Simulation summary

DFT-r2SCAN run on Tl₄RbF₁₂ in Im-3m finished: real part of the dielectric function at 633 nm = 0.59, optical dielectric constant (imaginary part, 633 nm) = 0.12
DFT-r2SCAN run on SnGa₂Pd₉ in P4/mmm finished: DOS at the Fermi level (SOC included) = 0.76 per eV per atom
r²SCAN+rVV10 shifted to the HSE06 gap run on ScCsCl₂F₂ in P4/mmm finished: lowest photon energy with direct absorption coefficient α_dir ≥ 1 μm⁻¹ = 6.23 eV, computed absorption threshold measured from the band-gap energy = 0.05 eV, lowest photon energy with direct absorption coefficient α_dir ≥ 10 μm⁻¹ = 6.29 eV, direct contribution to the absorption coefficient at 589 nm = 0.00 per μm, ideal PCE at 0.5 μm absorber thickness (direct transitions only) = 0.0 %
DFT-r2SCAN run on wurtzite-stannite Cu2CdGeS4 in Pmn21 finished: bulk modulus B = 76 GPa
DFT-r2SCAN run on AuPt₄La₂Sb₃ in P-4m2 finished: ΔEf = -0.93 eV/atom
DFT-r2SCAN run on K₆Be₄O₁₉C₆ in R-3 finished: bulk modulus B = 31 GPa
DFT-r2SCAN run on CuPt₂Y₂ in Immm finished: bulk modulus B = 123 GPa
DFT-HSE06 run on CuBi₂AgSe₄ in Pmn2₁ finished: computed band-gap energy = 1.00 eV